First-principles data

phenacite-type Ge3N4 was studied in GLLB-SC, where its calculated smallest direct gap equals 3.675 eV.

Pt4Cu in I4/mmm, No. 139 was studied in DFT (r2SCAN) (remark: without LO-TO splitting), where its highest zone-center phonon equals 226 cm⁻¹.